Calculated properties

Formula  Space group  Case  Functional  Remark  Result
rutile (titania)  -  Ti-site In (In$_{\mathrm{Ti}}$)  r2SCAN with HSE06 band edges + a polaron self-interaction correction  the host's gap is unsure; this method missed its lab check  (0/1-) thermodynamic transition level above the valence band edge 0.07 eV; (0/1-) thermodynamic transition level below the conduction band edge 3.31 eV
gaseous SiH(OEt)3  -  name: triethoxysilane  binary-encounter-Bethe (BEB) theory on Hartree-Fock orbitals with an ωB97M-V threshold  not checked against measurements  ionization rate constant K$_{iz}$ for Maxwellian electrons at T$_{e}$ = 2 eV 2.8e-16 m³/s; ionization rate constant K$_{iz}$ for Maxwellian electrons at T$_{e}$ = 3 eV 2.8e-15 m³/s; ionization rate constant K$_{iz}$ for Maxwellian electrons at T$_{e}$ = 5 eV 2.2e-14 m³/s; ionization rate constant K$_{iz}$ for Maxwellian electrons at T$_{e}$ = 10 eV 1.3e-13 m³/s
NiAl  Pm-3m  free-standing 3.04 nm thick (110) film, 15 atomic layers, 300 K, current along [001]  r²SCAN  not checked against measurements  width-normalized ballistic conductance at ΔE$_{F}$ = -0.2 eV 36.5 G₀/nm; width-normalized ballistic conductance at ΔE$_{F}$ = -0.1 eV 36.2 G₀/nm; width-normalized ballistic conductance at ΔE$_{F}$ = +0.1 eV 35.7 G₀/nm; width-normalized ballistic conductance at ΔE$_{F}$ = +0.2 eV 35.2 G₀/nm
monoclinic hafnium dioxide  P2$_{1}$/c  W interstitial (W$_{\mathrm{i}}$), charge -3, spin 1/2, about C1 symmetry, nucleus: Hf with 7 O at 2.06 to 2.35 Å and 1 W at 2.73 Å, 2.73 Å from the atom with the most spin  HSE  hardly checked against measurements for such a metal; this charge is never the stable one; the isotropic part lacks core polarization  ¹⁷⁷Hf principal hyperfine coupling constant (smallest in magnitude) 22.3 MHz; ¹⁷⁷Hf principal hyperfine coupling constant (middle by magnitude) 22.6 MHz; largest-magnitude principal value of the ¹⁷⁷Hf hyperfine tensor 28.7 MHz
atomic Cl adsorbed on a free monolayer of h-BN  -  θ = 0.74 nm⁻²  r2SCAN+rVV10  not checked against measurements  binding energy to the surface (negative if bound) -0.65 eV; adsorption energy per half Cl$_{2}$ molecule consumed, free Cl$_{2}$ as reference 0.66 eV
gaseous Y(iPr-fmd)2  -  name: bis(N,N'-diisopropylformamidinato)yttrium  B2GP-PLYP-D3(BJ)//ωB97X-D3(BJ)  not checked against measurements; a ground state's spin is unsure; more diffuse functions might bind the anion more; the ion is at best metastable  adiabatic electron affinity E$_{ea}$ -0.16 eV; E(neutral) − E(anion) at the anion's equilibrium geometry 0.07 eV
am-InGaZnO$_{4}$  -  O atom (bonded to 2 In and 1 Ga; 3.97 Å from the defect) at interstitial H (charge +1; as a hydroxyl; nearest metals In at 2.5 Å, In at 2.7 Å, Ga at 2.7 Å, Ga at 2.9 Å and In at 3.1 Å)  r²SCAN  not checked against measurements; a learned potential made the glass; without the cell's charged background, about 0.2 eV higher per unit of positive charge; with the core hole its sign may differ  ΔE$_{B}$(O 1s, initial state) with respect to the pristine-film O average -0.56 eV; initial-state O 1s core-level binding energy shift relative to the same atom in the defect-free structure 0.07 eV
gaseous Si(nPr)F3⁻  -  doublet, anion of: trifluoro(propyl)silane  ωB97X-D3(BJ)  the ion is at best metastable  largest fluorine–silicon–fluorine bond angle 163 degrees
H-saturated Si(100)-2×1 (two H per dimer, one on each Si)  -  band of the Si-H stretch of SiH bonded to three Si (one mode per cell) at the reacting site after the step Si-H* + SiMe3Cl → Si-SiMe3* + HCl, supercell cross-section 1.2 nm²  GGA-PBEsol  not checked against measurements; the product may have lower forms  infrared intensity I$_{⊥}$ (per cell, field perpendicular to the surface plane) 9.6 km/mol
gaseous SBr2  -  -  PBE0-D3(BJ)  -  total dipole moment 0.02 D; highest occupied molecular orbital eigenvalue, ε$_{HOMO}$ -7.00 eV; calculated energy difference between the LUMO and the HOMO 4.14 eV; ZPE 5.9 kJ/mol; standard absolute molar entropy, 298 K 304 J/(mol K); harmonic frequency of the strongest IR band 431 cm^-1
3C-gallium(III) phosphide  -  Zn interstitial (Zn$_{\mathrm{i}}$), defects of charge +2 at 1 × 10²⁰ cm⁻³, no scattering by free electrons or holes  PBEsol (partly with r2SCAN force constants) + T-matrix and Boltzmann transport  the same calculation in r2SCAN missed its lab check on dopants that give free carriers; the defect's scattering is probably a little low  mean defect-induced phonon scattering rate at 0.5 THz 0.014 ns⁻¹; mean defect-induced phonon scattering rate at 1 THz 0.37 ns⁻¹; mean defect-induced phonon scattering rate at 1.5 THz 4.8 ns⁻¹; mean defect-induced phonon scattering rate at 2 THz 76 ns⁻¹; mean defect-induced phonon scattering rate at 3 THz 60 ns⁻¹
SiO2 on the polar faces of Al0.25Ga0.75N  -  model's 17 O atoms bonded to one Ga and one Si in the amorphous SiO2 in a stack  PBEsol on HSE06 geometries  atoms' shifts narrowly missed their lab check; one small model of the interface  mean initial-state O 1s BE shift vs. the mean line inside the a-SiO$_{2}$ -0.40 eV; min. initial-state O 1s CLS (vs. a-SiO$_{2}$ interior average) -0.90 eV; max. initial-state O 1s BE shift (vs. mean BE inside the a-SiO$_{2}$) 0.05 eV
standard-density a-SiO$_{2}$ network prepared by the bond-switch technique  -  reaction Si-O + HF → Si-F + H-O of one molecule with one Si-O bond, at the saddle point for breaking one 1.62 Å bond between the attacked Si (bonded to 4 O) and the leaving O (bonded to 2 Si, bond angle 122°), selected for its low transition state  r2SCAN+rVV10  the glass is a bond-switching model; the attacked bond doesn't fully break  net atomic charge on the attacked Si (Bader) 3.27 e; AIM charge on the departing oxygen atom -1.56 e; Bader charge q of the F from the incoming molecule -0.79 e; Bader charge of the transferred hydrogen 0.70 e
diamond (carbon)  -  Mo on a lattice site (Mo$_{\mathrm{C}}$), charge state 0, 2 unpaired spins, defect concentration 1e20 cm⁻³, at 300 K in the relaxation time approximation  PBEsol (partly with r2SCAN force constants) + T-matrix and Boltzmann transport  the same calculation in r2SCAN missed its lab check; leaves out scattering by the defect's spin or reorientation; from a small supercell, whose images affect the defect strongly  vibrational frequency below which modes carry 50% of the phonon heat flux 11 THz; MFP at the 50% point of the phonon thermal conductivity accumulation function 160 nm
trisilicon tetranitride (Si$_{3}$N$_{4}$)  -  primary N recoil, β-Si$_{3}$N$_{4}$ structure, PKA off the threefold axes with 3 Si neighbors, 182-atom supercell, 0 K, recoil direction [0.21 -0.78 0.57 1], 27° from the direction to a bonded neighbor, impact parameter 0.8 Å with the Si atom 1.5 Å ahead  r2SCAN molecular dynamics  not checked against measurements; from the kinematics of one head-on collision with a free atom  minimum incident Xe ion energy to transfer the threshold displacement energy (any surviving defect) 68.0 eV; electron beam energy threshold for any lasting displacement damage 134 keV
ruthenium metal (Ru)  P6$_{3}$/mmc  isolated 0.95 nm thick (11$\bar{2}$0) slab, 7 monolayers, 300 K, transport along [1$\bar{1}$00]  PBEsol on rescaled r2SCAN geometries  not checked against measurements; functionals differ widely on its moments  ballistic conductance per unit width 10.1 G₀/nm; ballistic conductance normalised to cross-sectional area 0.827 ×10¹⁵ S/m²; ballistic conductance per area normalized to the bulk value 0.584; conductivity normalised by its bulk value at the same constant τ 0.212; majority-spin fraction of the ballistic conductance 49 %
LiCaPb  P$\bar{6}$m2  after r2SCAN structural relaxation  r2SCAN+SOC + Boltzmann transport with a constant mean free path  the same calculation in r2SCAN missed its lab check  Hall carrier density at 295 K from the absolute value of the average Hall coefficient 0.514 ×10²² cm⁻³; Hall mobility at 295 K divided by the mean free path in nm 2.89 cm2/V·s
fully NH-covered TiN(111), with NH on the N sites that continue the bulk lattice  -  C atom (in C6H18HfN3; bonded to 3 H and N; one of 6 alike) of the adsorbed product of the step N-H* + Hf(NMe2)4 → N-Hf(NMe2)3* + HNMe2, θ = 1.08 nm⁻²  RPBE ΔSCF on r2SCAN+rVV10 geometries  not checked against measurements; an idealized termination; the product may have lower forms; the hole is probably overscreened in this small cell  binding-energy shift ΔE$_{B}$ of the C 1s level from that of C bound to 3 H and N in gaseous Hf[N(CH3)2]4 after addition of the adsorbate-free surface's work function φ -2.73 eV
complex-formation step [Au(H$_{2}$O)$_{2}$]⁺ + C$_{3}$H$_{3}$N$_{2}$⁻ → [Au(C$_{3}$H$_{4}$N$_{2}$)(OH)] + H$_{2}$O in aqueous medium  -  ligand, in any protonation state: pyrazole  ωB97M-V/SMD//B3LYP-D4 with 12 explicit outer waters  this method missed its lab check; the method's mean absolute error on like measurements is 1.8 log units  log₁₀ K$_{bind}$ (25 °C) 17.0; ΔG°_rxn(25 °C) -96.9 kJ/mol
the reaction Ir(cyclo[C(CHCH3)CHCHCHCH])(CO)2* → Ir(CO)2* + cyclo[C(CHCH3)CHCHCHCH]* on Ir(111)  -  -  optB88-vdW//rev-vdW-DF2  this method puts whole depositions too far uphill  reaction energy at infinite separation of the adsorbed species -0.18 eV
an As dangling bond (backed by one As, one Ga and one In) near the interface of Al2O3 on As-terminated In0.5Ga0.5As(001)  -  1.3 Å into the In0.5Ga0.5As from interface 1, the upper As-terminated (001) face of In0.5Ga0.5As against Al2O3, total charge 0, reaction: As-H + H′2 → As-H′ + HH′  HSE  one path at one site in one model; not checked against measurements  E$_{TS}$ − E$_{IS}$ 2.28 eV; E$_{TS}$ − E$_{FS}$ 1.75 eV; reaction energy 0.53 eV
Al(N(CH$_{3}$)$_{2}$)2Cp adsorbed on the Al/Rh-terminated RhAl(110) surface  -  -  rev-vdW-DF2  some starts fell apart, so it may be short-lived  longest C-C bond length in the adsorbate 1.53 Å; Al-C bond length of the adsorbed species 2.08 Å
gas-phase SiCl⁺ production via e⁻ + SiCl(NH$_{2}$) → SiCl⁺ + NH$_{2}$ + 2e⁻  -  -  ωB97M-V//ωB97X-D3(BJ)  not checked against measurements  thermochemical reaction threshold ΔE(0 K) 11.69 eV
gaseous MeCN⁺  -  doublet, cation of: acetonitrile  ωB97X-D3(BJ)  -  ZPE 1.105 eV; ω$_{min}$ (harmonic) 289 cm^-1; ω$_{max}$ (harmonic) 3080 cm^-1